With PET-MAD-S 1.6 (machine-learned potential), we obtain for CdMgC2S6 (R-3) ((0001) biaxial strain, ε = +0.5%) an E_strain of 0.321 meV/atom and an average in-plane stress (tensile positive) of 0.540 GPa.
With PET-OMat-S+D3(BJ) (machine-learned potential), we obtain for Ga4AlP2As3 (R3m) ((0001) biaxial strain, ε = -2.25%) an E_strain of 11.78 meV/atom and an average in-plane stress (tensile positive) of -4.013 GPa.